Simulation summary

## Al2BiP (I-42d, #122)
HSE06 results
lattice thermal conductivity along a at 300 K by the Boltzmann equation in HSE06: 24.18 W/(m K)
lattice thermal conductivity along b at 300 K by the Boltzmann equation in HSE06: 24.18 W/(m K)
lattice thermal conductivity along c at 300 K by the Boltzmann equation in HSE06: 20.44 W/(m K)
free path beyond which half of the heat is carried at 300 K by the Boltzmann equation in HSE06: 755.4 nm
mean lattice thermal conductivity with one isotope of each element at 300 K by the Boltzmann equation in HSE06: 22.93 W/(m K)
share of the heat-carrying phonons' scattering that is by four-phonon collisions at 300 K by the Boltzmann equation in HSE06: 8.8 %

## AgIn2SbTe2 (I-4m2, #119)
HSE06 results
lattice thermal conductivity along a at 300 K by the Boltzmann equation in HSE06: 3.53 W/(m K)
lattice thermal conductivity along b at 300 K by the Boltzmann equation in HSE06: 3.53 W/(m K)
lattice thermal conductivity along c at 300 K by the Boltzmann equation in HSE06: 2.16 W/(m K)
free path beyond which half of the heat is carried at 300 K by the Boltzmann equation in HSE06: 75.9 nm
mean lattice thermal conductivity with one isotope of each element at 300 K by the Boltzmann equation in HSE06: 3.08 W/(m K)
share of the heat-carrying phonons' scattering that is by four-phonon collisions at 300 K by the Boltzmann equation in HSE06: 24.4 %

## magnesium orthogermanate (P-3m1, #164)
HSE06 results
lattice thermal conductivity along a at 300 K by the Boltzmann equation in HSE06: 4.19 W/(m K)
lattice thermal conductivity along b at 300 K by the Boltzmann equation in HSE06: 4.19 W/(m K)
lattice thermal conductivity along c at 300 K by the Boltzmann equation in HSE06: 8.73 W/(m K)
free path beyond which half of the heat is carried at 300 K by the Boltzmann equation in HSE06: 23.1 nm
mean lattice thermal conductivity with one isotope of each element at 300 K by the Boltzmann equation in HSE06: 5.81 W/(m K)
share of the heat-carrying phonons' scattering that is by four-phonon collisions at 300 K by the Boltzmann equation in HSE06: 5.7 %

## Sr6HfO8 (Fm-3m)
HSE06 results
lattice thermal conductivity along a at 300 K by the Boltzmann equation in HSE06: 4.51 W/(m K)
lattice thermal conductivity along b at 300 K by the Boltzmann equation in HSE06: 4.51 W/(m K)
lattice thermal conductivity along c at 300 K by the Boltzmann equation in HSE06: 4.51 W/(m K)
free path beyond which half of the heat is carried at 300 K by the Boltzmann equation in HSE06: 35.6 nm
mean lattice thermal conductivity with one isotope of each element at 300 K by the Boltzmann equation in HSE06: 4.53 W/(m K)
share of the heat-carrying phonons' scattering that is by four-phonon collisions at 300 K by the Boltzmann equation in HSE06: 5.8 %

## Y6TeO12 (R-3, #148)
HSE06 results
lattice thermal conductivity along a at 300 K by the Boltzmann equation in HSE06: 5.38 W/(m K)
lattice thermal conductivity along b at 300 K by the Boltzmann equation in HSE06: 5.38 W/(m K)
lattice thermal conductivity along c at 300 K by the Boltzmann equation in HSE06: 6.87 W/(m K)
free path beyond which half of the heat is carried at 300 K by the Boltzmann equation in HSE06: 46.5 nm
mean lattice thermal conductivity with one isotope of each element at 300 K by the Boltzmann equation in HSE06: 5.89 W/(m K)
share of the heat-carrying phonons' scattering that is by four-phonon collisions at 300 K by the Boltzmann equation in HSE06: 7.2 %

## magnesium zirconate (R3c, #161)
HSE06 results
lattice thermal conductivity along a at 300 K by the Boltzmann equation in HSE06: 9.90 W/(m K)
lattice thermal conductivity along b at 300 K by the Boltzmann equation in HSE06: 9.90 W/(m K)
lattice thermal conductivity along c at 300 K by the Boltzmann equation in HSE06: 11.12 W/(m K)
free path beyond which half of the heat is carried at 300 K by the Boltzmann equation in HSE06: 47.2 nm
mean lattice thermal conductivity with one isotope of each element at 300 K by the Boltzmann equation in HSE06: 10.45 W/(m K)
share of the heat-carrying phonons' scattering that is by four-phonon collisions at 300 K by the Boltzmann equation in HSE06: 3.6 %

## CrGeSbO6 (P4_2nm, #102)
HSE06 results
remark: without scattering by spins
lattice thermal conductivity along a at 300 K by the Boltzmann equation in HSE06: 32.06 W/(m K)
lattice thermal conductivity along b at 300 K by the Boltzmann equation in HSE06: 32.06 W/(m K)
lattice thermal conductivity along c at 300 K by the Boltzmann equation in HSE06: 40.36 W/(m K)
mean lattice thermal conductivity with one isotope of each element at 300 K by the Boltzmann equation in HSE06: 35.72 W/(m K)
lattice thermal conductivity in its best direction at 300 K by the Boltzmann equation in HSE06: 40.36 W/(m K)

## CaSnO3 (Pnma)
HSE06 results
lattice thermal conductivity along a at 300 K by the Boltzmann equation in HSE06: 6.27 W/(m K)
lattice thermal conductivity along b at 300 K by the Boltzmann equation in HSE06: 6.93 W/(m K)
lattice thermal conductivity along c at 300 K by the Boltzmann equation in HSE06: 6.80 W/(m K)
free path beyond which half of the heat is carried at 300 K by the Boltzmann equation in HSE06: 37.6 nm
mean lattice thermal conductivity with one isotope of each element at 300 K by the Boltzmann equation in HSE06: 6.73 W/(m K)
share of the heat-carrying phonons' scattering that is by four-phonon collisions at 300 K by the Boltzmann equation in HSE06: 13.1 %
measured: thermal conductivity = 0.0327 W/(cm K) (ceramic, 318.7 K, sample density 5.08 g/cm3, water absorption 0.57%, longitudinal heat flow), thermal conductivity = 0.03 W/(cm K) (337.4 K, specimen density 5.08 g/cm3, 0.57% water absorption, second run)